Calculated properties

SnCa5 (space group I4/mcm) by PBE => enthalpy of formation -0.2 eV/atom
KLaTcO4 (space group P4/nmm) by r2SCAN+rVV10 => enthalpy of formation -2.5 eV/atom
NaCuCr2S4 (space group Ima2) by r2SCAN => enthalpy of formation -1.0 eV/atom
Au7CaSi2 (space group Cmmm) by r2SCAN => enthalpy of formation -0.3 eV/atom
MgCaBaAs2 (space group Cmc21) by r2SCAN+rVV10 => enthalpy of formation -1.3 eV/atom
VSiO3 (space group R-3) by r2SCAN => enthalpy of formation -2.6 eV/atom
Be3LiBO5 (space group P1) by r2SCAN => enthalpy of formation -2.8 eV/atom
magnesium hydroxide (Mg(OH)2) (space group Cmc21) by r2SCAN+rVV10 => enthalpy of formation -1.9 eV/atom [observed: Mg(OH)2 (amorphous): formation enthalpy -220 kcal/mol (298 K, precipitate)]
Sr5BaO6 (space group P4/mmm) by HSE06 => enthalpy of formation -2.7 eV/atom
VMgICl3 (space group P3m1) by r2SCAN+U => enthalpy of formation -1.6 eV/atom
Ir2BiSbS2 (space group P21) by r2SCAN+rVV10 => enthalpy of formation -0.5 eV/atom
SnCo4Mn2Sb (space group P4/mmm) by PBE => enthalpy of formation -0.1 eV/atom